## Co2Zn2Si (P-3m1)
DFT-HSE06 results
volume: 12.7 Å³ per atom

## Ti2Zr4B3C (No. 5)
WC results
density of states within about 0.2 eV of the Fermi level: 0.592 states/eV per atom

## NaH2N (Pmmn)
DFT-PBEsol results
energy of formation: -0.38 eV per atom
experiment: NaH2N (Fddd): formation enthalpy = -0.3208 eV/atom (298.15 K)

## LiCa2AgF6 (No. 146)
r2SCAN+D4 results
lowest optical phonon at the zone centre (negative if imaginary): 60.83 cm⁻¹
mean electronic relative permittivity: 2.271
long-wavelength refractive index (mean over directions): 1.507
birefringence (extraordinary less ordinary index): -0.007

## Rh5Sb3 (Cmmm)
DFT-HSE06 results
lowest optical phonon at the zone centre (negative if imaginary): -76.41 cm⁻¹

## BeZnS2 (No. 31)
PET-OMAD-S (machine-learned potential) results
remark: without LO-TO splitting
top optical phonon: 584 cm⁻¹

## Hf3Pd3Cu2AuIn3 (No. 44)
DFT-r2SCAN results
density of states within about 0.4 eV of the Fermi level: 0.386 states/eV per atom
highest zone-centre vibration of the computed cell: 172.4 cm⁻¹
energy of mixing from HfPdCuIn and HfPdAuIn in the F-43m structure: 5.925 meV/atom

## Cs3NbSeTe3 (No. 160)
DFT-r2SCAN results
density: 4.157 g/cm³
mean distance to the nearest neighbour: 2.902 Å
lattice constant a: 13.14 Å
lattice constant c: 7.641 Å
mean distance from the Cs site to its 5 nearest neighbours: 3.815 Å

## Cs3RbAu2HCl (No. 6)
DFT-r2SCAN results
remark: doubtful
mean electron mass: 0.58 electron masses

## TiTaInC (No. 187), in the TiVInC lattice
DFT-r2SCAN results
resistivity at 300 K: 23.3 μΩ cm

## Zr2VB4 (No. 71)
SCAN results
density of states within about 0.2 eV of the Fermi level: 0.417 states/eV per atom

## CdZnSSe (No. 25)
DFT-r2SCAN results
static permittivity: 9.5

## Y2CN2O2 (No. 164), +4.5% shear, axes [11-20] and [1-100]
mBJ results
theoretical band gap: 5.47 eV

## MgSe2 (No. 58)
PBEsol on HSE06 bands + spin-orbit coupling results
electron mobility at 300 K (mean over directions): 120.4 cm²/(V s)
hole mobility at 300 K (mean over directions): 33.94 cm²/(V s)

## FePd7 (No. 225)
EAM (force field) results
remark: without LO-TO splitting
top optical phonon: 228 cm⁻¹

## RbK2YI6 (No. 148)
PET-OMat-S (machine-learned potential) results
shear modulus (Hill average): 4.97 GPa
Young's modulus (Hill average): 12.71 GPa
elastic constant C11: 14.99 GPa
elastic constant C12: 8.32 GPa
elastic constant C13: 5.78 GPa
elastic constant C33: 16.65 GPa